Simulation summary

Calculations on an antiparallel CdI2-type ZnCl2 bilayer sliding from AbC AcB to AbC BaC stacking (sites lettered from the bottom, anions in capitals) with DFT-LDA (remark: the same calculation in r2SCAN+rVV10 missed its lab check) yield a width of a shear stacking boundary according to the Frenkel-Kontorova model of 3.53 nm.
Calculations on a bilayer of MoSSe (S-Mo-Se from the bottom) on MoSSe (Se-Mo-S from the bottom) sliding from AbA BcB to AbA CaC stacking (under a vertical pressure of 2 GPa, sites lettered from the bottom, anions in capitals) with rev-vdW-DF2 (remark: the same calculation in r2SCAN+rVV10 missed its lab check; sensitive to the choice of valence shells) yield a width of a shear stacking boundary according to the Frenkel-Kontorova model of 2.82 nm.